Calculated properties

| Compound | Symmetry | Case | Theory | Remark | Result |
|---|---|---|---|---|---|
| SrSnPb2 | P4/mmm, No. 123 | pressurized to 0.5 GPa | PBE+D3(BJ) | doubtful | density of electronic states g(E) within roughly 0.2 eV on either side of the Fermi level 0.359 states/eV per atom; mean Fermi velocity ⟨vF⟩ 4.977 10⁵ m/s |
| Mg2MoAs2F | P-6m2, No. 187 | - | PBE | - | density of electronic states g(E) within roughly 0.2 eV on either side of the Fermi level 0.332 states/eV per atom |
| PdNi3Ge2Si2 | Pm, No. 6 | [100] axis strained uniaxially by -1% | PBEsol | - | density of electronic states g(E) within roughly 0.2 eV on either side of the Fermi level 0.300 states/eV per atom |
| VTaSe4 | Cmmm, No. 65 | - | PBE | - | density of electronic states g(E) within roughly 0.2 eV on either side of the Fermi level 0.692 states/eV per atom; spin polarisation in the vicinity of the Fermi level 74.03 %; largest single-site spin moment (m_max) 1.594 μB |
| NiAs-type molybdenum mononitride | - | +4.5% (0001) biaxial strain | r²SCAN | - | density of electronic states g(E) within roughly 0.2 eV on either side of the Fermi level 0.499 states/eV per atom; mean Fermi velocity ⟨vF⟩ 6.372 10⁵ m/s |
| CuPt-ordered GaAs0.5Sb0.5 | - | (0001) biaxial strain, ε∥ = -2.25%, ε⊥ = 0 | LDA | - | density of electronic states g(E) within roughly 0.2 eV on either side of the Fermi level 0.018 states/eV per atom; ΔE vs. the undeformed cell 12.96 meV atom⁻¹; mean in-plane normal stress in the tension-positive convention -3.908 GPa |
| AgAl3 | Cmmm, No. 65 | [010] axis strained uniaxially by +1.6% | PBEsol | - | density of electronic states g(E) within roughly 0.2 eV on either side of the Fermi level 0.346 states/eV per atom |
| LaRhAs | I41md | +3% uniaxial strain along [110], other dimensions held | PBEsol | - | density of electronic states g(E) within roughly 0.2 eV on either side of the Fermi level 0.565 states/eV per atom; ΔE vs. the undeformed cell 8.482 meV atom⁻¹; applied uniaxial stress (σ > 0 for tension) 4.208 GPa |